Relaxed structures from a DFT study of a neutral S atom on C's site in H-covered diamond(111)

They can include metastable forms and reference structures, such as a clean host or a free molecule. Learned potentials proposed many of the starting structures, and made any amorphous part.

A slab (C191H32S, net moment 1 μB), relaxed in r2SCAN+rVV10 with the first 48 atoms held:
224
Lattice="10.0618 0 0 -5.0309 8.7138 0 0 0 25" pbc="T T F"
H 1.258 0.726 6
H 3.773 0.726 6
H 6.289 0.726 6
H 8.804 0.726 6
H 0 2.905 6
H 2.515 2.905 6
H 5.031 2.905 6
H 7.546 2.905 6
H -1.258 5.083 6
H 1.258 5.083 6
H 3.773 5.083 6
H 6.289 5.083 6
H -2.515 7.261 6
H 0 7.261 6
H 2.515 7.261 6
H 5.031 7.261 6
C 1.258 0.726 7.08
C 3.773 0.726 7.08
C 6.289 0.726 7.08
C 8.804 0.726 7.08
C 0 2.905 7.08
C 2.515 2.905 7.08
C 5.031 2.905 7.08
C 7.546 2.905 7.08
C -1.258 5.083 7.08
C 1.258 5.083 7.08
C 3.773 5.083 7.08
C 6.289 5.083 7.08
C -2.515 7.261 7.08
C 0 7.261 7.08
C 2.515 7.261 7.08
C 5.031 7.261 7.08
C 0 0 7.594
C 2.515 0 7.594
C 5.031 0 7.594
C 7.546 0 7.594
C -1.258 2.179 7.594
C 1.258 2.179 7.594
C 3.773 2.179 7.594
C 6.289 2.179 7.594
C -2.515 4.357 7.594
C 0 4.357 7.594
C 2.515 4.357 7.594
C 5.031 4.357 7.594
C -3.773 6.535 7.594
C -1.258 6.535 7.594
C 1.258 6.535 7.594
C 3.773 6.535 7.594
C 5.032 -0.001 9.137
C 1.258 2.179 9.132
C 3.775 2.178 9.134
C 6.288 2.178 9.136
C 8.801 2.179 9.13
C -0.002 4.359 9.13
C 2.517 4.358 9.132
C 5.032 4.357 9.133
C 7.542 4.359 9.13
C -3.772 6.535 9.133
C -1.257 6.537 9.136
C 1.259 6.536 9.135
C 3.775 6.534 9.134
C -5.031 8.712 9.132
C -2.514 8.713 9.134
C 2.516 8.713 9.135
C -0.003 1.451 9.64
C 2.517 1.451 9.646
C 7.545 1.451 9.648
C -1.267 3.636 9.636
C 1.257 3.634 9.64
C 3.777 3.631 9.645
C 6.287 3.63 9.65
C -2.516 5.811 9.65
C 0.001 5.811 9.648
C 2.518 5.809 9.648
C 5.033 5.808 9.649
C -3.772 7.984 9.645
C 3.775 7.986 9.648
C 5.031 1.451 9.652
C -1.256 7.988 9.652
C 1.259 7.987 9.651
C 5.032 1.449 11.198
C 7.546 1.45 11.191
C -0.008 1.453 11.173
C 2.519 1.45 11.186
C -1.273 3.639 11.165
C 1.253 3.637 11.173
C 3.779 3.631 11.184
C 6.287 3.628 11.196
C -2.514 5.812 11.196
C 0.002 5.811 11.191
C 2.521 5.808 11.19
C 5.036 5.806 11.193
C -3.771 7.983 11.184
C -1.255 7.988 11.198
C 1.261 7.986 11.195
C 3.777 7.984 11.19
C 1.256 0.717 11.683
C 3.775 0.725 11.715
C 6.291 0.722 11.711
C 8.805 0.722 11.7
C -0.029 2.922 11.655
C 2.523 2.911 11.683
C 5.03 2.9 11.714
C 7.543 2.903 11.702
C -1.258 5.087 11.702
C 1.262 5.085 11.7
C 3.78 5.08 11.705
C 6.293 5.081 11.712
C -2.512 7.265 11.714
C 0.005 7.261 11.711
C 2.522 7.258 11.707
C 5.037 7.257 11.705
C 1.249 0.721 13.213
C 8.808 0.717 13.244
C -0.045 2.93 13.169
C 2.515 2.915 13.213
C 7.545 2.898 13.249
C -1.253 5.087 13.249
C 1.267 5.084 13.244
C 3.779 0.723 13.268
C 6.296 0.718 13.257
C 5.03 2.896 13.266
C 3.787 5.077 13.25
C 6.3 5.077 13.257
C -2.508 7.267 13.266
C 0.011 7.259 13.257
C 2.528 7.254 13.251
C 5.043 7.253 13.25
C 1.183 2.222 13.558
C 8.803 2.17 13.746
C 0.006 4.362 13.746
C 2.526 0.017 13.793
C 3.764 2.161 13.793
C 6.294 2.167 13.774
C -2.503 4.35 13.768
C 5.043 4.347 13.776
C 2.527 4.357 13.759
C -3.758 6.53 13.776
C -1.245 6.536 13.774
C 1.273 6.531 13.767
C 3.789 6.526 13.767
C -5.026 8.704 13.759
C 0.012 8.707 13.78
C 2.527 8.703 13.767
S 1.372 2.113 15.268
C -1.243 2.159 15.303
C 6.321 2.16 15.323
C -2.485 4.34 15.313
C 5.063 4.34 15.323
C 0.024 4.354 15.303
C 2.569 4.37 15.316
C -3.743 6.516 15.323
C -1.226 6.516 15.323
C 1.289 6.523 15.312
C 3.803 6.518 15.314
C 0.033 8.695 15.33
C 2.542 8.693 15.312
C 5.046 8.661 15.316
C 3.835 2.152 15.372
C -2.461 8.674 15.372
C 7.574 1.431 15.827
C -1.221 3.61 15.826
C 6.324 3.612 15.834
C -2.482 5.788 15.834
C 0.032 5.796 15.827
C 2.558 5.807 15.83
C 5.063 5.791 15.835
C 1.291 7.969 15.834
C 3.796 7.952 15.83
C -0.047 1.356 15.86
C 5.086 1.429 15.86
C 3.815 3.614 15.857
C 1.318 3.72 15.86
C -3.738 7.959 15.857
C -1.21 7.952 15.86
C 2.694 1.349 16.05
C 0.04 1.415 17.411
C 5.092 1.423 17.422
C 7.592 1.429 17.379
C -1.215 3.606 17.374
C 1.31 3.614 17.411
C 3.823 3.612 17.408
C 6.333 3.609 17.383
C -2.475 5.782 17.383
C 0.043 5.781 17.379
C 2.559 5.79 17.383
C 5.071 5.786 17.383
C -1.202 7.949 17.422
C -3.732 7.954 17.408
C 1.303 7.962 17.385
C 3.811 7.959 17.383
C 2.613 1.396 17.547
C 1.3 0.681 17.933
C 6.35 0.699 17.884
C 8.839 0.695 17.882
C 0.041 2.881 17.868
C 2.576 2.89 17.933
C 5.085 2.884 17.892
C 7.592 2.881 17.866
C -1.215 5.055 17.866
C 1.302 5.068 17.882
C 3.818 5.067 17.88
C 6.331 5.059 17.872
C -2.47 7.225 17.892
C 0.054 7.222 17.884
C 2.557 7.237 17.873
C 5.067 7.231 17.88
C 3.871 0.67 17.986
H 1.229 0.654 19.031
H 6.374 0.692 18.986
H 8.824 0.691 18.984
H 0.034 2.885 18.97
H 5.096 2.899 18.995
H 7.597 2.883 18.969
H 2.564 2.965 19.032
H -1.214 5.05 18.969
H 1.298 5.084 18.984
H 3.816 5.082 18.982
H 6.329 5.06 18.975
H -2.478 7.208 18.995
H 0.072 7.205 18.986
H 2.556 7.238 18.975
H 5.053 7.225 18.982
H 3.968 0.614 19.084

A slab (C191H32S), relaxed in r2SCAN+rVV10 with the first 48 atoms held:
224
Lattice="10.0618 0 0 -5.0309 8.7138 0 0 0 25" pbc="T T F"
H 1.258 0.726 6
H 3.773 0.726 6
H 6.289 0.726 6
H 8.804 0.726 6
H 0 2.905 6
H 2.515 2.905 6
H 5.031 2.905 6
H 7.546 2.905 6
H -1.258 5.083 6
H 1.258 5.083 6
H 3.773 5.083 6
H 6.289 5.083 6
H -2.515 7.261 6
H 0 7.261 6
H 2.515 7.261 6
H 5.031 7.261 6
C 1.258 0.726 7.08
C 3.773 0.726 7.08
C 6.289 0.726 7.08
C 8.804 0.726 7.08
C 0 2.905 7.08
C 2.515 2.905 7.08
C 5.031 2.905 7.08
C 7.546 2.905 7.08
C -1.258 5.083 7.08
C 1.258 5.083 7.08
C 3.773 5.083 7.08
C 6.289 5.083 7.08
C -2.515 7.261 7.08
C 0 7.261 7.08
C 2.515 7.261 7.08
C 5.031 7.261 7.08
C 0 0 7.594
C 2.515 0 7.594
C 5.031 0 7.594
C 7.546 0 7.594
C -1.258 2.179 7.594
C 1.258 2.179 7.594
C 3.773 2.179 7.594
C 6.289 2.179 7.594
C -2.515 4.357 7.594
C 0 4.357 7.594
C 2.515 4.357 7.594
C 5.031 4.357 7.594
C -3.773 6.535 7.594
C -1.258 6.535 7.594
C 1.258 6.535 7.594
C 3.773 6.535 7.594
C 1.234 2.193 9.111
C 3.783 2.191 9.126
C 6.291 2.177 9.141
C 8.803 2.174 9.138
C -2.508 4.353 9.139
C 0.003 4.36 9.138
C 2.522 4.364 9.135
C 5.04 4.359 9.134
C -1.255 6.534 9.141
C 1.261 6.536 9.138
C 3.777 6.533 9.137
C 6.292 6.526 9.134
C -2.522 8.7 9.126
C 0.002 8.713 9.142
C 2.517 8.711 9.138
C 5.028 8.704 9.135
C 2.485 1.47 9.531
C -0.006 1.439 9.649
C 1.267 3.643 9.649
C 5.031 1.447 9.662
C 7.548 1.447 9.656
C -1.248 3.625 9.656
C 3.785 3.647 9.651
C 6.297 3.628 9.656
C -2.508 5.803 9.656
C 0.006 5.811 9.656
C 2.522 5.813 9.654
C 5.037 5.806 9.653
C -3.782 7.969 9.651
C -1.253 7.991 9.662
C 1.261 7.986 9.657
C 3.774 7.98 9.654
C -0.019 1.422 11.198
C 7.556 1.443 11.203
S 2.493 1.465 11.238
C 5.065 1.451 11.215
C -1.235 3.617 11.2
C 6.313 3.625 11.203
C 1.275 3.663 11.198
C 3.83 3.691 11.2
C -2.499 5.791 11.203
C 0.013 5.806 11.203
C 2.531 5.815 11.199
C 5.044 5.802 11.201
C -3.797 7.908 11.2
C -1.239 7.959 11.215
C 1.268 7.981 11.204
C 3.776 7.971 11.199
C 1.142 0.565 11.746
C 6.312 0.718 11.727
C 8.798 0.708 11.718
C 0.032 2.886 11.72
C 5.061 2.911 11.728
C 7.569 2.894 11.719
C 2.597 3.085 11.746
C -1.238 5.069 11.719
C 1.271 5.097 11.718
C 3.808 5.109 11.718
C 6.306 5.073 11.72
C -2.506 7.232 11.728
C 0.019 7.245 11.727
C 5.025 7.218 11.718
C 2.525 7.256 11.719
C 3.885 0.662 11.81
C 1.257 0.684 13.282
C 3.815 0.702 13.316
C 6.312 0.715 13.274
C 8.818 0.711 13.266
C 0.024 2.89 13.258
C 2.552 2.926 13.282
C 5.059 2.901 13.27
C 7.57 2.893 13.263
C -1.236 5.068 13.263
C 1.278 5.078 13.266
C 3.799 5.084 13.268
C 6.31 5.071 13.264
C -2.498 7.239 13.27
C 0.021 7.247 13.275
C 5.043 7.239 13.268
C 2.533 7.251 13.266
C -1.235 2.164 13.777
C 1.282 2.164 13.761
C 3.807 2.175 13.789
C 6.314 2.169 13.783
C -2.493 4.344 13.779
C 0.023 4.344 13.777
C 2.542 4.365 13.794
C 5.055 4.351 13.782
C -3.756 6.518 13.782
C -1.236 6.518 13.784
C 1.278 6.525 13.785
C 3.791 6.525 13.786
C -2.496 8.686 13.789
C 0.035 8.693 13.812
C 2.535 8.701 13.785
C 5.037 8.687 13.794
C -1.234 2.165 15.32
C 1.284 2.163 15.314
C 3.799 2.169 15.328
C 6.313 2.167 15.325
C -2.493 4.344 15.321
C 0.023 4.343 15.32
C 5.054 4.346 15.325
C 2.539 4.352 15.33
C -3.753 6.52 15.325
C -1.236 6.52 15.325
C 1.28 6.523 15.329
C 3.793 6.524 15.329
C -5.014 8.696 15.33
C -2.495 8.696 15.328
C 0.03 8.696 15.341
C 2.537 8.7 15.329
C 0.023 1.438 15.832
C 2.539 1.439 15.834
C 5.057 1.44 15.842
C 7.57 1.44 15.838
C -1.234 3.617 15.833
C 1.281 3.618 15.832
C 3.797 3.621 15.84
C 6.312 3.619 15.837
C -2.493 5.795 15.837
C 0.023 5.795 15.838
C 2.538 5.799 15.845
C 5.053 5.797 15.84
C -3.753 7.971 15.84
C -1.234 7.971 15.842
C 1.283 7.973 15.849
C 3.793 7.973 15.845
C 0.024 1.44 17.38
C 2.538 1.439 17.382
C 5.055 1.44 17.388
C 7.57 1.44 17.385
C -1.234 3.617 17.381
C 1.281 3.616 17.38
C 3.797 3.619 17.387
C 6.312 3.618 17.385
C -2.493 5.795 17.385
C 0.023 5.794 17.385
C 2.538 5.797 17.391
C 5.054 5.796 17.388
C -3.751 7.973 17.387
C -1.235 7.973 17.388
C 1.283 7.973 17.394
C 3.795 7.974 17.391
C 1.281 0.713 17.87
C 3.796 0.713 17.873
C 6.313 0.714 17.877
C 8.828 0.714 17.873
C 0.024 2.891 17.868
C 2.538 2.891 17.87
C 5.055 2.892 17.875
C 7.57 2.892 17.872
C -1.235 5.068 17.872
C 1.28 5.068 17.873
C 3.796 5.07 17.877
C 6.312 5.07 17.874
C -2.493 7.247 17.875
C 0.023 7.246 17.877
C 2.539 7.248 17.883
C 5.054 7.248 17.877
H 1.28 0.717 18.973
H 3.792 0.715 18.975
H 6.314 0.718 18.98
H 8.832 0.72 18.975
H 0.024 2.891 18.971
H 2.535 2.89 18.973
H 5.055 2.894 18.977
H 7.572 2.894 18.974
H -1.235 5.066 18.974
H 1.277 5.062 18.975
H 3.797 5.068 18.979
H 6.313 5.069 18.976
H -2.494 7.245 18.977
H 0.019 7.243 18.98
H 2.541 7.247 18.986
H 5.056 7.248 18.979

A slab (C191H32S, net moment 2 μB), relaxed in r2SCAN+rVV10 with the first 48 atoms held:
224
Lattice="10.0618 0 0 -5.0309 8.7138 0 0 0 25" pbc="T T F"
H 1.258 0.726 6
H 3.773 0.726 6
H 6.289 0.726 6
H 8.804 0.726 6
H 0 2.905 6
H 2.515 2.905 6
H 5.031 2.905 6
H 7.546 2.905 6
H -1.258 5.083 6
H 1.258 5.083 6
H 3.773 5.083 6
H 6.289 5.083 6
H -2.515 7.261 6
H 0 7.261 6
H 2.515 7.261 6
H 5.031 7.261 6
C 1.258 0.726 7.08
C 3.773 0.726 7.08
C 6.289 0.726 7.08
C 8.804 0.726 7.08
C 0 2.905 7.08
C 2.515 2.905 7.08
C 5.031 2.905 7.08
C 7.546 2.905 7.08
C -1.258 5.083 7.08
C 1.258 5.083 7.08
C 3.773 5.083 7.08
C 6.289 5.083 7.08
C -2.515 7.261 7.08
C 0 7.261 7.08
C 2.515 7.261 7.08
C 5.031 7.261 7.08
C 0 0 7.594
C 2.515 0 7.594
C 5.031 0 7.594
C 7.546 0 7.594
C -1.258 2.179 7.594
C 1.258 2.179 7.594
C 3.773 2.179 7.594
C 6.289 2.179 7.594
C -2.515 4.357 7.594
C 0 4.357 7.594
C 2.515 4.357 7.594
C 5.031 4.357 7.594
C -3.773 6.535 7.594
C -1.258 6.535 7.594
C 1.258 6.535 7.594
C 3.773 6.535 7.594
C 7.546 -0.001 9.138
C 1.247 2.185 9.124
C 3.784 2.185 9.125
C 6.292 2.179 9.137
C 8.801 2.179 9.137
C -2.515 4.357 9.138
C -0.002 4.359 9.137
C 2.516 4.362 9.136
C 5.033 4.359 9.137
C -1.257 6.532 9.137
C 1.258 6.536 9.138
C 3.773 6.536 9.138
C 6.288 6.532 9.137
C -2.516 8.701 9.125
C 0.004 8.711 9.137
C 5.026 8.711 9.136
C 2.515 1.453 9.535
C -0.008 1.447 9.651
C 5.039 1.447 9.652
C 7.546 1.451 9.655
C -1.258 3.631 9.655
C 1.258 3.641 9.651
C 3.773 3.641 9.651
C 6.289 3.631 9.655
C -2.515 5.809 9.655
C 0.001 5.81 9.655
C 2.516 5.813 9.655
C 5.03 5.81 9.655
C -3.782 7.982 9.651
C -1.249 7.983 9.652
C 1.261 7.986 9.655
C 3.77 7.986 9.655
C -0.047 1.447 11.197
C 5.079 1.448 11.197
C 7.547 1.452 11.202
C -1.261 3.632 11.201
C 6.293 3.633 11.201
C 1.239 3.675 11.197
C 3.794 3.675 11.197
C -2.515 5.805 11.201
C 0.001 5.81 11.202
C 2.516 5.818 11.201
C 5.031 5.809 11.202
C -3.801 7.947 11.197
C -1.23 7.949 11.197
C 1.265 7.983 11.201
C 3.766 7.983 11.201
S 2.515 1.453 11.351
C 6.312 0.724 11.722
C 8.781 0.723 11.722
C -0.008 2.909 11.723
C 5.04 2.91 11.723
C 7.547 2.905 11.719
C -1.257 5.083 11.719
C 1.249 5.105 11.722
C 3.784 5.105 11.722
C 6.289 5.083 11.719
C 0.014 7.243 11.722
C 5.017 7.242 11.722
C -2.515 7.251 11.723
C 2.516 7.261 11.719
C 1.105 0.635 11.758
C 3.926 0.638 11.76
C 2.518 3.083 11.759
C 1.225 0.707 13.293
C 3.806 0.707 13.294
C 6.297 0.725 13.271
C 8.797 0.724 13.271
C -0.006 2.908 13.266
C 2.516 2.943 13.293
C 5.038 2.908 13.266
C 7.547 2.905 13.264
C -1.258 5.082 13.264
C 1.256 5.091 13.271
C 3.776 5.091 13.271
C 6.29 5.083 13.264
C -2.515 7.254 13.266
C 0.006 7.255 13.271
C 2.516 7.261 13.267
C 5.026 7.255 13.271
C 1.249 2.183 13.777
C 3.783 2.184 13.778
C 6.293 2.179 13.781
C 8.801 2.179 13.781
C -2.515 4.357 13.779
C -0.001 4.36 13.781
C 2.516 4.38 13.805
C 5.033 4.36 13.781
C -1.256 6.532 13.781
C 1.259 6.536 13.786
C 3.772 6.536 13.786
C 6.288 6.532 13.781
C -2.515 8.703 13.778
C 0.02 8.702 13.805
C 2.516 8.712 13.786
C 5.011 8.702 13.805
C -1.258 2.179 15.324
C 1.257 2.179 15.323
C 3.775 2.179 15.323
C 6.29 2.179 15.324
C -2.515 4.357 15.322
C 0 4.358 15.324
C 2.516 4.367 15.336
C 5.033 4.358 15.324
C -3.773 6.534 15.324
C -1.257 6.534 15.324
C 1.259 6.536 15.331
C 3.773 6.536 15.331
C -2.515 8.712 15.323
C 0.009 8.709 15.336
C 2.516 8.712 15.331
C 5.023 8.709 15.336
C -0.002 1.452 15.839
C 2.516 1.452 15.833
C 5.034 1.452 15.839
C 7.547 1.452 15.84
C -1.258 3.631 15.837
C 1.257 3.633 15.839
C 3.775 3.633 15.839
C 6.29 3.631 15.837
C -2.515 5.808 15.837
C 0.001 5.809 15.84
C 2.516 5.813 15.849
C 5.031 5.809 15.84
C -3.774 7.985 15.839
C -1.256 7.985 15.839
C 1.262 7.986 15.849
C 3.77 7.986 15.849
C 0 1.453 17.386
C 2.516 1.452 17.382
C 5.032 1.453 17.386
C 7.547 1.453 17.387
C -1.258 3.631 17.385
C 1.257 3.63 17.386
C 3.775 3.631 17.386
C 6.29 3.631 17.385
C -2.515 5.809 17.385
C 0 5.809 17.387
C 2.516 5.811 17.395
C 5.032 5.809 17.387
C -3.772 7.987 17.386
C -1.258 7.987 17.386
C 1.26 7.987 17.395
C 3.772 7.987 17.395
C 1.259 0.726 17.872
C 3.773 0.726 17.872
C 6.289 0.727 17.877
C 8.805 0.727 17.877
C 0 2.905 17.874
C 2.516 2.904 17.872
C 5.032 2.905 17.874
C 7.547 2.905 17.874
C -1.258 5.082 17.874
C 1.257 5.082 17.877
C 3.775 5.082 17.877
C 6.29 5.083 17.874
C -2.515 7.261 17.874
C -0.001 7.261 17.877
C 2.516 7.261 17.886
C 5.033 7.261 17.877
H 1.261 0.728 18.974
H 3.771 0.728 18.974
H 6.288 0.732 18.98
H 8.806 0.732 18.979
H -0.001 2.905 18.976
H 2.516 2.901 18.974
H 5.033 2.905 18.976
H 7.547 2.907 18.976
H -1.259 5.082 18.976
H 1.254 5.079 18.979
H 3.778 5.079 18.98
H 6.291 5.082 18.976
H -2.515 7.26 18.976
H -0.005 7.259 18.98
H 2.516 7.261 18.989
H 5.037 7.26 18.98

A slab (C191H31S, net moment 1 μB), relaxed in r2SCAN+rVV10 with the first 48 atoms held:
223
Lattice="10.0618 0 0 -5.0309 8.7138 0 0 0 25" pbc="T T F"
H 1.258 0.726 6
H 3.773 0.726 6
H 6.289 0.726 6
H 8.804 0.726 6
H 0 2.905 6
H 2.515 2.905 6
H 5.031 2.905 6
H 7.546 2.905 6
H -1.258 5.083 6
H 1.258 5.083 6
H 3.773 5.083 6
H 6.289 5.083 6
H -2.515 7.261 6
H 0 7.261 6
H 2.515 7.261 6
H 5.031 7.261 6
C 1.258 0.726 7.08
C 3.773 0.726 7.08
C 6.289 0.726 7.08
C 8.804 0.726 7.08
C 0 2.905 7.08
C 2.515 2.905 7.08
C 5.031 2.905 7.08
C 7.546 2.905 7.08
C -1.258 5.083 7.08
C 1.258 5.083 7.08
C 3.773 5.083 7.08
C 6.289 5.083 7.08
C -2.515 7.261 7.08
C 0 7.261 7.08
C 2.515 7.261 7.08
C 5.031 7.261 7.08
C 0 0 7.594
C 2.515 0 7.594
C 5.031 0 7.594
C 7.546 0 7.594
C -1.258 2.179 7.594
C 1.258 2.179 7.594
C 3.773 2.179 7.594
C 6.289 2.179 7.594
C -2.515 4.357 7.594
C 0 4.357 7.594
C 2.515 4.357 7.594
C 5.031 4.357 7.594
C -3.773 6.535 7.594
C -1.258 6.535 7.594
C 1.258 6.535 7.594
C 3.773 6.535 7.594
C 0 0 9.133
C 2.515 0 9.134
C 5.031 0 9.134
C 7.546 0 9.133
C -1.258 2.178 9.133
C 1.258 2.178 9.134
C 3.773 2.179 9.134
C 6.288 2.178 9.134
C -2.516 4.357 9.134
C 0 4.357 9.134
C 2.516 4.357 9.134
C 5.031 4.357 9.134
C -3.774 6.536 9.133
C -1.258 6.536 9.134
C 1.258 6.535 9.133
C 3.773 6.535 9.133
C 0 1.452 9.647
C 2.516 1.453 9.648
C 5.031 1.452 9.648
C 7.546 1.452 9.646
C -1.258 3.63 9.646
C 1.258 3.63 9.647
C 3.773 3.63 9.648
C 6.288 3.63 9.647
C -2.516 5.81 9.646
C 0 5.809 9.646
C 2.516 5.809 9.647
C 5.03 5.809 9.647
C -3.773 7.988 9.647
C -1.258 7.988 9.647
C 1.258 7.988 9.646
C 3.773 7.988 9.646
C 0.001 1.452 11.187
C 2.516 1.453 11.189
C 5.031 1.453 11.189
C 7.547 1.452 11.186
C -1.258 3.63 11.186
C 1.259 3.63 11.189
C 3.773 3.63 11.189
C 6.288 3.63 11.188
C -2.517 5.81 11.186
C 0 5.809 11.186
C 2.516 5.809 11.187
C 5.03 5.809 11.187
C -3.773 7.989 11.187
C -1.258 7.989 11.188
C 1.258 7.988 11.186
C 3.774 7.987 11.186
C 1.258 0.727 11.702
C 3.773 0.728 11.704
C 6.289 0.726 11.7
C 8.805 0.726 11.7
C 0.001 2.904 11.701
C 2.516 2.904 11.705
C 5.029 2.904 11.704
C 7.546 2.904 11.699
C -1.259 5.084 11.696
C 1.259 5.083 11.701
C 3.773 5.082 11.702
C 6.287 5.082 11.7
C -2.516 7.264 11.7
C 0.001 7.262 11.699
C 2.516 7.261 11.7
C 5.031 7.262 11.7
C 1.259 0.728 13.244
C 3.773 0.728 13.248
C 6.29 0.726 13.24
C 8.805 0.725 13.239
C 0.001 2.904 13.241
C 2.516 2.904 13.249
C 5.029 2.903 13.248
C 7.547 2.904 13.238
C -1.26 5.084 13.231
C 1.259 5.083 13.241
C 3.772 5.082 13.244
C 6.287 5.082 13.241
C -2.516 7.264 13.241
C 0.001 7.262 13.238
C 2.517 7.261 13.239
C 5.031 7.261 13.24
C -2.516 4.357 13.746
C -0.004 4.359 13.745
C -1.258 6.535 13.746
C 0.001 0 13.754
C 2.516 0.005 13.761
C 5.033 0.001 13.754
C -1.257 2.177 13.752
C 1.26 2.178 13.763
C 3.771 2.18 13.769
C 6.289 2.177 13.754
C 2.517 4.355 13.763
C 5.027 4.354 13.76
C -3.773 6.535 13.751
C 1.26 6.535 13.752
C 3.774 6.535 13.754
C 2.517 8.713 13.753
C 2.517 0.001 15.307
C -1.256 2.177 15.291
C 1.258 2.181 15.31
C 3.772 2.179 15.324
C 6.292 2.177 15.294
C -2.515 4.357 15.281
C -0.008 4.361 15.275
C 2.514 4.356 15.31
C 5.031 4.355 15.306
C -3.771 6.534 15.288
C -1.258 6.534 15.281
C 1.259 6.535 15.291
C 3.775 6.534 15.294
C -5.029 8.713 15.294
C 0.003 8.712 15.294
C 2.518 8.712 15.293
C 5.036 1.45 15.816
C 7.55 1.45 15.805
C 0.002 1.45 15.811
C 2.515 1.463 15.846
C -1.261 3.632 15.794
C 1.248 3.636 15.807
C 3.764 3.626 15.846
C 6.297 3.631 15.799
C -2.513 5.808 15.797
C -0.003 5.812 15.794
C 2.518 5.808 15.811
C 5.034 5.811 15.806
C -3.773 7.984 15.806
C -1.254 7.981 15.799
C 1.262 7.986 15.805
C 3.775 7.986 15.807
C -1.269 3.631 17.34
C 6.32 3.631 17.336
C 1.149 3.694 17.304
C -2.51 5.806 17.344
C -0.006 5.819 17.34
C 5.046 5.82 17.349
C -3.776 7.969 17.349
C -1.243 7.96 17.336
C 2.527 1.356 17.413
C 5.046 1.444 17.361
C 0.003 1.452 17.355
C 7.554 1.45 17.351
C 3.862 3.67 17.413
C 2.517 5.807 17.355
C 1.263 7.983 17.351
C 3.777 7.985 17.354
C 3.803 0.663 17.85
C 6.301 0.719 17.842
C 8.808 0.725 17.842
C -0.022 2.92 17.822
C 5.101 2.911 17.849
C 7.556 2.906 17.83
C -1.258 5.083 17.83
C 1.233 5.095 17.822
C 6.302 5.083 17.831
C -2.509 7.25 17.832
C 0.003 7.252 17.83
C 2.518 7.258 17.842
C 5.038 7.257 17.838
C 1.245 0.684 17.859
C 3.803 5.115 17.859
S 2.617 2.845 18.418
H 3.826 0.625 18.948
H 6.304 0.718 18.946
H 8.805 0.727 18.946
H -0.004 2.939 18.928
H 5.144 2.911 18.947
H 7.554 2.915 18.934
H -1.254 5.081 18.934
H 1.226 5.069 18.928
H 6.303 5.077 18.935
H -0.005 7.25 18.934
H -2.503 7.252 18.936
H 2.515 7.26 18.946
H 5.041 7.255 18.943
H 1.22 0.654 18.963
H 3.817 5.151 18.962
